DFT results

Calculations on the fragmentation of surface-bound SiClN(C(CH$_3$)(NCH$_3$))(CH$_3$) into SiCl and N,N'-dimethylacetamidinate (Me-amd) adsorbates on MnP-type RhSi(011) with silicon termination (lattice constants b < a < c) (Me-amd: N,N'-dimethylacetamidinate) with rev-vdW-DF2 (remark: this method missed its lab check) yield an activation barrier from the adsorbed reactant of 0.68 eV.
Calculations on the reaction WH2(Cp)* → WH2* + (Cp)* on W(110) with rev-vdW-DF2 (remark: this method missed its lab check; DFT didn't follow the whole path) yield an activation barrier from the adsorbed reactant of 1.43 eV.